Computed values

Calculations on Sc2TiPt3 in Immm with r²SCAN yield a states at the Fermi level of 0.46 per eV per atom.
With r²SCAN, we obtain for tetragonal YIrSbO in P4/nmm, No. 129 a states at Fermi level with spin-orbit coupling of 0.31 per eV per atom.
Calculations on orthorhombic CsAs₂Se₃ in Pnma, No. 62 with HSE06 yield a calculated least direct gap of 2.22 eV and a calculated band gap with spin-orbit coupling of 2.05 eV.
Calculations on monoclinic Pt₂GaBi in P2₁/m, No. 11 with r²SCAN yield a plasma frequency of 5.39 eV, a rms Fermi velocity of 7.17 ×10⁵ m/s, a resistivity times mean free path of 13.1 ×10⁻¹⁶ Ω m², a lowest plasma frequency of 4.44 eV, a highest plasma frequency of 6.19 eV and a resistivity times mean free path along best axis of 10.4 ×10⁻¹⁶ Ω m².
Calculations on FeCoNi3 in Cmcm with r²SCAN yield a bulk modulus of 212 GPa.
With r2SCAN+rVV10, we obtain for Ca2In4Bi3 in C2/m a volume of 28 Å³/atom.
Calculations on the 151Eu Mössbauer parameters of hexagonal EuC₆ in P6₃/mmc, No. 194 with r²SCAN yield an isomer shift against EuF3 (Eu) of -11.7 mm/s, a quadrupole coupling (Eu) of -24.18 mm/s, a field gradient Vzz (Eu) of -19.2 ×10²¹ V/m² and a field gradient's asymmetry (Eu) of 0.00.
With r²SCAN, we obtain for tetragonal Ba₂MgCu₃As₄ in P4̄m2, No. 115 a wavelength (dip in reflectance) of 670 nm and a reflectance (dip in reflectance) of 29 %.
With r2SCAN+rVV10, we obtain for tetragonal Ba₈Sb₅Br in I4̄, No. 82 an energy above hull of 0.0 meV/atom, a cohesive energy of 3.86 eV/atom, a density of 5.24 g/cm³ and a formation energy with spin-orbit coupling of -1.485 eV/atom.
Calculations on cubic Pd₃Zn in Pm3̄m, No. 221 with r²SCAN yield an electrons per atom (filled shells, Pd 4d) of 9.4, a band centre from the Fermi level (filled shells, Pd 4d) of -2.64 eV, an electrons per atom (filled shells, Zn 3d) of 10 and a band centre from the Fermi level (filled shells, Zn 3d) of -7.02 eV.
Calculations on Tl3La2CeS6 in C2/m with r2SCAN+rVV10 yield a mean electron effective mass of 8.70 m_e.
Calculations on MnFeCoAl in F-43m with r²SCAN yield an electrons per atom (filled shells, Mn 3d) of 5.7, a band centre from the Fermi level (filled shells, Mn 3d) of -2.93 eV, an electrons per atom (filled shells, Fe 3d) of 6.9, a band centre from the Fermi level (filled shells, Fe 3d) of -2.37 eV, an electrons per atom (filled shells, Co 3d) of 7.9 and a band centre from the Fermi level (filled shells, Co 3d) of -2.34 eV.